[RPBE] B₂H₆ on clean Ti(0001), coverage 0.84 per nm², reacted: split into BH2 (on Ti), BH3 (on Ti) and H (on Ti), 3 B-H bonds opened (remark: the slab's magnetism is unchecked): shortest bond from adsorbate B to surface Ti = 2.22 Å